crystal  space group  method  minimum Te–neighbor distance d_min [Å]
monoclinic tellurium  C2/m  PBE+D3(BJ)  3.128